Q: What does PBEsol give for Ba1 Ca1 Hg1 Sb2 in Cmc2$_{1}$?
A: The E$_{form}$ is -0.87 eV per atom.

Q: What does r²SCAN give for Cu2 Pd1 Y3 in P4/mmm?
A: The phonon resistivity ρ$_{ph}$ perpendicular to c at T = 300 K is 22.76 μΩ-cm, the ρ$_{c}$ (phonon-limited, 300 K) is 34.92 μΩ-cm, the electron-phonon coupling strength λ is 0.506 and the electron MFP at 300 K is 4.713 nm.

Task: estimate the r²SCAN+SOC result for Ta2 Ti1 W5 in Pmm2.
Answer: E$_{form}$ 0.08 eV per atom

Task: estimate the HSE06 result for O3 Sn2 in P2$_{1}$/c (under biaxial strain of -0.75% in the (001) plane).
Answer: theoretical band gap 2.09 eV

Q: What does LDA give for Ga1 In3 P1 Sb3 in Amm2?
A: The E$_{form}$ is -0.07 eV per atom.

Task: estimate the DD-r²SCANH result for In2 Mg2 O5 in R3m (uniaxially strained by -1.5% along [0001]).
Answer: theoretical band gap 4.04 eV

Q: What does BEEF-vdW give for Pb1 Se2 Sn1 in P4/mmm (under biaxial strain of +1.6% in the (001) plane) (remark: without LO-TO splitting)?
A: The highest optical phonon frequency at Γ is 86 cm⁻¹.

Q: What does r²SCANh give for ordered CdS$_{0.4}$Se$_{0.6}$ in R3m (+1% biaxial (0001) strain at constant perpendicular cell length)?
A: The theoretical band gap is 1.57 eV.

Task: estimate the PBEsol+SOC result for Ca1 Mo2 O4 in I4$_{1}$/amd.
Answer: theoretical band gap 0.00 eV

Q: What does r²SCAN give for VRhSb in F-43m?
A: The length of lattice vector a is 6.046 Å, the theoretical density is 8.284 g/cm^3, the ⟨d$_{NN}$⟩ is 2.618 Å, the minimum first-shell distance around V is 2.618 Å and the longest V–X distance (X = first-shell neighbor) is 2.618 Å.

Task: estimate the PBEsol result for Ba1 Ni2 O7 Sn2 in I4/mmm (remark: not the ground state; without LO-TO splitting).
Answer: highest optical phonon frequency at Γ 709 cm⁻¹

Q: What does LDA give for wolframite-type ScTaO$_{4}$ (uniaxially strained by -2% along [010])?
A: The V/N is 11.2 Å^3/atom.

Task: estimate the PBEsol result for Al1 B2 Lu1 O6 in R$\bar{3}$.
Answer: electron effective mass m* 1.33 m0

Task: estimate the HSE06 result for B2 Hf1 Ta1 in Amm2.
Answer: theoretical band gap 0.00 eV

Task: estimate the LDA result for Ca2 O3 Zn1 in Immm.
Answer: lowest optical phonon frequency at Γ (imaginary shown as negative) -149.1 cm⁻¹

Task: estimate the PET-OMat-S (machine-learned potential) result for ordered Ga$_{2}$Te$_{1.5}$Se$_{1.5}$ in P1.
Answer: Hill-averaged shear modulus G$_{H}$ 16.33 GPa, Hill Young's modulus E$_{H}$ 39.28 GPa, highest phonon frequency at q = 0 for the cell used in the calculation 259.0 cm⁻¹, ΔE$_{mix}$ vs. Cc Ga$_{2}$Se$_{3}$ and Cc Ga$_{2}$Te$_{3}$ 1.646 meV/atom, Poisson's ratio (Hill) 0.203 and aggregate compressional wave velocity V$_{P}$ 2.968 km s⁻¹